According to r2SCAN ΔSCF, an In atom (neighbours O at 2.06, 2.08, 2.09, 2.09 and 2.38 Å; nearest metal In at 3.11 Å; 2.36 Å from the defect) at an O vacancy (charge +2; the missing O was bonded to 4 In; nearest metals In at 2.1 Å, In at 2.4 Å, In at 2.6 Å, In at 2.6 Å and Zn at 3.4 Å) in amorphous In-Ga-Zn oxide (In:Ga:Zn = 10:1:1) (remark: not checked against measurements; a learned potential made the glass; without the cell's charged background, about 0.2 eV higher per unit of positive charge) has a XPS chemical shift ΔEb of the In 3d level relative to its mean in the defect-free film of 0.29 eV.

At the r2SCAN+rVV10 level, a free-standing Hf0.5Zr0.5O2 slab (parent phase: monoclinic P21/c, orientation: (-101), cation layers: 8) (1 HF adsorbed on each side of the slab per 35 Å² cell, alternating Hf and Zr cation planes) (remark: not checked against measurements) shows a separation of cation layers 1 and 2 (layer 1 outermost, mean of the two faces) of 1.865 angstrom, a separation of cation layers 2 and 3 (layer 1 outermost, mean of the two faces) of 2.042 angstrom, a separation of cation layers 3 and 4 (layer 1 outermost, mean of the two faces) of 1.985 angstrom and a separation of cation layers 4 and 5 (layer 1 outermost, mean of the two faces) of 1.973 angstrom.

According to rev-vdW-DF2, the loss of one O atom from adsorbed NCCHO to the Cu(111) surface, leaving CHCN* and O* (remark: this method missed its lab check) has an activation barrier relative to the adsorbed reactant of 1.22 eV and a TS energy vs. gas-phase reactant of 0.49 eV.

At the r²SCAN level, La on Zr's site in a stack of monoclinic ZrO2(010) between TiN(001) electrodes with 5.5 more O per nm² (2.8 Å from the electrode's outer plane at interface 1, at a site bonded to 7 O, 9.2×10¹³ per cm²) (remark: one site in one model; includes a wider rearrangement of the stack; another form of the defect shifts it differently; only its sign was checked against measurements) shows an electron Schottky barrier shift (positive if the effective work function rises) of 0.25 eV.

At the B2GP-PLYP-D3(BJ)//ωB97X-D3(BJ) level, gas-phase ZrH2Cl fragmenting into ZrH2 and atomic chlorine (remark: not checked against measurements; a structure keeps a stray imaginary mode) shows an energy required to break the bond at T = 0 K of 5.39 eV.

According to HSE06 ΔSCF on r2SCAN+rVV10 geometries, a W atom (in C10H24N3W; bonded to 3 N, and to O of the surface) of the adsorbed product of the step O-H* + W(NtBu)2(NMe2)2 → O-W(NtBu)2(NMe2)* + HNMe2 on hydroxylated α-cristobalite SiO2(101) (single silanols, 4.9 OH/nm²) (at a coverage of 0.61/nm²) (remark: not checked against measurements; the product may have lower forms; less sure for a transition metal in a compound) has a core-level W 4f7/2 binding-energy shift (relative to W bonded to 4 N in gaseous W(NtBu)2(NMe2)2) of 0.91 eV.

At the HSE06 on r2SCAN geometries level, a Ga atom (neighbours O at 1.83, 1.85, 1.95 and 1.96 Å; nearest metal Zn at 2.91 Å; 7.13 Å from the defect) at an O vacancy holding one H (charge 0; as H on metal; the missing O was bonded to 2 Ga and 1 Zn; nearest metals Ga at 1.9 Å, Zn at 1.9 Å, Ga at 2.5 Å, Ga at 3.2 Å and In at 3.4 Å) in amorphous In-Ga-Zn oxide (In:Ga:Zn = 1:3:2) (remark: a learned potential made the glass; this form is never the stable one in HSE06) shows a local s spin magnetization inside the PAW sphere of 0.002 electrons, an on-site p spin magnetisation within the PAW radius of 0.002 electrons and a local d spin magnetization in the PAW sphere of 0.000 electrons.

At the transition-state theory on r2SCAN+rVV10 level, the reaction SnH4(g) → SnH3* + H* (dissociative adsorption) at neighbouring atoms of two dimers in one row (bare Si and bare Si) on clean Si(001)-(2×1) (2.36 nm² supercell) (remark: this method missed its lab check on barriers; a barrierless path may exist; a state with two lone dangling bonds may have a lower, spin-polarized form) shows a log10 k (s⁻¹) for barrier crossing from the adsorbed state, 400 °C of 11.3, a log10 k (s⁻¹) for barrier crossing from the adsorbed state, 600 °C of 11.5, a log10 k (s⁻¹) for barrier crossing from the adsorbed state, 800 °C of 11.6 and a log10 k (s⁻¹) for barrier crossing from the adsorbed state, 1000 °C of 11.6.

At the harmonic transition-state theory on r2SCAN+rVV10//rev-vdW-DF2 level, the loss of one N atom from adsorbed CH2N to the Mo(321) surface, leaving CH2* and N* (remark: the same calculation in rev-vdW-DF2 missed its lab check on barriers) shows a log10 kf(200 °C) in s⁻¹ of 6.3, a log10 kf(300 °C) in s⁻¹ of 7.6, a log10 kf(400 °C) in s⁻¹ of 8.5 and a log10 of the backward rate constant in site⁻¹ s⁻¹ at 300 °C and unit coverages of 3.6.

According to HSE06, Te_{O} in beta-gallium sesquioxide (C2/m) (O sublattice position coordinated by 4 Ga atoms, mean separation 2.01 Å, total spin magnetization 0 μB (charge state +6), 1 μB (charge state +5), metastable state of the +5 defect) (remark: it has rearranged away from the named sites; the same atoms are lower as another defect; one charge is never the lowest (negative U); an unsure charge correction) has a mass-weighted atomic displacement between the relaxed +6 and +5 charge states of 4.63 amu^½ Å and a ΔR_max between charge states +6 and +5 of 0.60 angstrom.

At the HSE06 on r2SCAN geometries level, the nearest metal to an H on metal at an O vacancy holding two H (charge 0) in amorphous In-Ga-Zn-O (In:Ga:Zn = 1:3:6) (remark: such values missed their lab check; a learned potential made the glass; some sites include a lasting rearrangement of the glass) shows a magnitude of the ⁷¹Ga quadrupole coupling constant C_Q, averaged over 4 sites where the metal is Ga of 23.6 MHz, a min abs(C_Q) of ⁷¹Ga for 4 sites with Ga as that atom of 15.2 MHz, a ⁷¹Ga nuclear quadrupole coupling constant C_Q (largest absolute value, 4 sites with Ga in that position) of 31.5 MHz and a 1σ variability of the ⁷¹Ga QCC magnitude (C_Q) among 4 Ga sites of 8.2 MHz.

At the PBEsol on r2SCAN+rVV10 geometries level, a shorted capacitor of tetragonal (P4mm) BaTiO3 (001) between SrO-ended SrRuO3(001) electrodes (17 cation planes thick, ending in TiO2, cubic perovskite SrRuO3 strained to fit the film, abrupt single-domain model, with Zr in place of all the outermost cations at its top interface) (remark: not checked against measurements; a band edge is near the Fermi level in r2SCAN+rVV10, so carriers may spill into the film) shows a Δ[(φn,top + φn,bottom)/2] between polarization states (up − down) of 0.30 eV.

At the r2SCAN+rVV10 on rev-vdW-DF2 geometries level, an ordered monolayer of the thiol C11H22S (R-SH → RS* + H*, R = undec-10-enyl, H* on a surface anion) on bare monoclinic HfO2(-111) substrate (remark: not checked against measurements; a small difference, which magnifies errors; at one density or more, protons moved, so the layer isn't quite the equation's product) shows a reaction energy per additional molecule as coverage goes from 2.29 to 4.58 nm⁻² (negative if favourable) of -1.6 eV.

At the r²SCAN level, a regular Al-O bond near the interface of amorphous Al2O3 on amorphous InGaZn4O7 (0.9 Å into the amorphous Al2O3 from interface 1, total charge 0, reaction: Al-O + H2 → Al-H + H-O) (remark: one path at one site in one model; not checked against measurements) shows an apparent activation energy relative to the separated neutral site and gas-phase H2 of 1.95 eV and an energy of the final state with respect to the neutral site plus free H2 of 1.56 eV.

According to harmonic transition-state theory on RPBE//rev-vdW-DF2, the reaction Al(CH3)F2* → Al(CH3)F* + F* on Rh(211) has a log10 kf(200 °C) in s⁻¹ of 1.6, a log10 kf(300 °C) in s⁻¹ of 3.6, a log10 kf(400 °C) in s⁻¹ of 5.0, a log10 of the backward rate constant in site⁻¹ s⁻¹ at 300 °C and unit coverages of 10.8 and a log₁₀ of the surface reaction probability per collision from the gas phase at 300 °C of -4.7.

At the r2SCAN with HSE06 band edges + a polaron self-interaction correction level, Zr_{Ge} in tetragonal germanium(IV) oxide (dopant-favourable growth limit, (Δμ_Zr, Δμ_Ge) = (-5.92, 0) eV with respect to the elements) (remark: not checked against measurements) shows a ΔEf(q = +1) with the Fermi energy at the VBM of 1.51 eV.

At the rev-vdW-DF2 level, CH3C(ads) → CH2C(ads) + H(ads) on IrAl(110) with mixed Al/Ir termination shows a length of the breaking C-H bond in the transition state of 1.53 angstrom, an imaginary frequency of the transition state (magnitude, rigid slab) of 658 cm⁻¹, a q_Bader(ads) at the TS of -0.84 e and a zero-point energy contribution to the forward activation barrier of -0.11 eV.

According to ωB97M-V//PBE0-D3(BJ), gaseous [VI4]2 (remark: a ground state's spin is unsure) has an energy of the BS singlet above the triplet of 0.1 kJ/mol.

According to r2SCAN+rVV10, H2O adsorbed on hydroxylated monoclinic ZrO2(-111), with 4.5 bridging OH per nm² (coverage 0.75 per nm², intact) (remark: not checked against measurements; a bond of the surface opens) has an E_ads (negative for stable adsorption) of -1.23 eV.

At the ωB97X-D3(BJ) level, gaseous HfMe(NMe2)2 (name: bis(dimethylamido)(methyl)hafnium) shows a zero-point vibrational energy of 5.365 eV.

At the PBE0-D3(BJ) level, gaseous [Y(NHMe)3]2 shows a dipole moment of the molecule, μ of 0.03 D, a HOMO level of -5.70 eV, a calculated ΔE_HOMO-LUMO of 5.03 eV, a zero-point energy (ZPE) of 833.1 kJ/mol, an entropy at 298 K and standard pressure of 747 J/(mol K) and a harmonic vibrational frequency of the most intense IR band of 498 cm⁻¹.

According to vdW-DF2, clean c-TaN(100) substrate, distorted, after NH3 adsorption (undissociated, 0.65 molecules/nm²) (remark: the same calculation in r2SCAN+rVV10 missed its lab check; the thin slab distorts; the surface is metastable, as it has a lower form) has an E_ads (negative for stable adsorption) of -1.17 eV.

At the ωB97M-V//ωB97X-D3(BJ) level, gaseous CH (name: methylidyne) shows a C-centred 2p character of the orbital holding the additional electron in the structurally relaxed anion of 99 % and an rms radius of the anion orbital holding the extra electron after geometry relaxation of 1.4 angstrom.

According to LAK on r2SCAN geometries, a Zn atom (bonded to 4 O; to 3 O without the defect; 3.43 Å from the defect) at an O vacancy holding one H (charge -1; as H on metal; the missing O was bonded to 2 In and 1 Ga; nearest metals Zn at 1.7 Å, In at 2.0 Å, In at 2.5 Å, Zn at 3.0 Å and Ga at 3.5 Å) in InGaZnO4 (amorphous, quench rate = 270 K/ps) (remark: such values missed their lab check; a learned potential made the glass; it may ionize in a larger cell; metals trap two of the electrons, and in HSE06 such forms are almost never as stable as charge +1) has a ⁶⁷Zn NMR quadrupolar coupling parameter C_Q of -24.4 MHz.

According to r²SCAN, an O atom (neighbours Zn at 1.94 Å (which has 4 O), In at 2.11 Å (5 O), In at 2.17 Å (6 O), In at 2.17 Å (6 O); 2.59 Å from the defect) at interstitial H (charge 0; as H on metal; nearest metals Zn at 1.7 Å, In at 2.7 Å, In at 2.7 Å, In at 2.8 Å and In at 3.0 Å) in amorphous In-Ga-Zn oxide (In:Ga:Zn = 4:1:1) (remark: a learned potential made the glass; this form is never the stable one in HSE06) has a one-third of the trace of the ¹⁷O hyperfine tensor of -21.1 MHz, a principal value of A(¹⁷O) with the smallest magnitude of -10.8 MHz, a principal ¹⁷O hyperfine coupling constant of intermediate magnitude of -11.1 MHz and an oxygen-17 principal hyperfine parameter A of largest magnitude of -41.4 MHz.

According to r2SCAN-D4//ωB97X-D3(BJ), the gas-phase ion-pair formation e⁻ + SnCl2(NCMe) → SnCl(NCMe)⁺ + Cl⁻ + e⁻ (NCMe: acetonitrile) (remark: not checked against measurements) has a thermochemical threshold Eth(0 K) of 6.46 eV.

At the PBE0-D3(BJ)//ωB97X-D3(BJ) level, the gas-phase electron-impact dissociative ionization e + ZrHF → ZrH⁺ + F + 2e (remark: not checked against measurements) shows a thermochemical threshold Eth(0 K) of 13.25 eV.

At the r2SCAN+rVV10 level, the reaction HfCl4 → HfCl3* + Cl* at a full inhibitor layer of ethanol (bound by EtOH + OH* → C2H5O* + H2O; 5.6 per nm²), less one molecule per cell, on Cu2O(100) with a bridging OH density of 5.6 nm⁻², as a model of the native oxide on Cu (surface cell area 1.43 nm²) shows a Bader partial charge on the reacting Cu atom in the transition-state structure of 0.56 e, a Bader partial charge on the reacting O atom in the transition-state structure of -1.24 e, a Bader partial charge on the reacting Hf atom in the transition-state structure of 2.47 e and a Bader partial charge on the reacting Cl atom in the transition-state structure of -0.68 e.

At the HSE06 on r2SCAN+rVV10 geometries level, the (21-30)-plane 180° domain wall of wz-Al0.917Ga0.083N (IDB*-type boundary kinked every 2½ cells, advancing by displacement of its kinks, a single 216-site random arrangement) (remark: not checked against measurements) shows an EDW of 299 mJ/m².

According to r2SCAN-D4//ωB97X-D3(BJ), the gas-phase dissociative ionization e⁻ + P(tBu)Cl2 → PCl2 + tBu⁺ + 2 e⁻ (remark: not checked against measurements) has a thermochemical threshold Eth(0 K) of 9.17 eV.

At the RPBE level, the Ru solute–vacancy exchange jump into a neighboring W site of wolfram (Im-3m) (migration path of 2.74 Å, initial-to-final site vector (0.5, 0.5, 0.5) in crystal coordinates) (remark: not checked against measurements) shows a migration barrier of 1.18 eV.

According to RPBE//rev-vdW-DF2, the reaction 8 RuAl(s) + Ru3(CO)12(g) → 4 Al2O3(s) + 11 Ru(s) + 12 C(s) (remark: this method missed its lab check, putting depositions too far uphill) has a reaction energy from total electronic energies of -25.85 eV, a reaction free energy at 200 °C with each gas at 1 bar of -22.04 eV, a reaction free energy at 300 °C with each gas at 1 bar of -21.27 eV and a reaction free energy at 400 °C with each gas at 1 bar of -20.48 eV.